Simulation summary

Crystal	Symmetry	Theory	Total magnetic moment per atom [μB/atom]
BaRhGe3	I4mm	DFT (r2SCAN)	0.00
Rb₂Cd₂O₃	P2₁/c	DFT (r2SCAN)	0.00
NaSrTc₂O₆	I4̄2m	DFT (r2SCAN)	0.00
OsReO₆	P4/mmm	DFT (r2SCAN)	0.00
TlBaLaCuO5	P4mm	DFT (r2SCAN)	0.00
Cs₄PbMnS₄	I4̄	DFT-PBE	0.00
K2CoMnF6	Fm-3m	r²SCAN+U	0.20
CsFe₂O₄	P6̄2c	r²SCAN+U	0.00